First-principles data

formula	symmetry	functional	remark	bulk modulus divided by modulus of rigidity	P-wave velocity VP [km/s]	S-wave velocity VS [km/s]	mean sound speed [km/s]	ΘD [K]	theoretical minimum κL [W/(m·K)]
InSiS3	P-31m	r2SCAN+rVV10	-	1.80	4.15	2.35	2.61	278	0.63
PdV2S5	C2/m	DFT-r2SCAN	metallic, and in good metals electrons carry most of the heat	2.74	4.33	2.15	2.41	276	0.71
tetragonal Ti8Cu3Ag	P4/mmm, No. 123	DFT-r2SCAN	metallic, and in good metals electrons carry most of the heat	2.26	5.87	3.10	3.46	412	1.1
monoclinic Mg6Pt5Cu	P2/m, No. 10	DFT-r2SCAN	metallic, and in good metals electrons carry most of the heat	2.17	4.34	2.32	2.59	310	0.81
tetragonal MgAg6Ge	P4/mmm, No. 123	DFT-r2SCAN	metallic, and in good metals electrons carry most of the heat	4.60	3.64	1.49	1.69	194	0.55
orthorhombic YScPt2Ga4	Amm2, No. 38	DFT-r2SCAN	metallic, and in good metals electrons carry most of the heat	2.05	4.63	2.52	2.81	322	0.79
tetragonal PdPt2Au9	P4/mmm, No. 123	DFT-r2SCAN	metallic, and in good metals electrons carry most of the heat	7.95	3.28	1.07	1.22	142	0.46
orthorhombic Ba3InBi3	Cmce, No. 64	r2SCAN+rVV10	-	2.11	2.75	1.48	1.65	142	0.26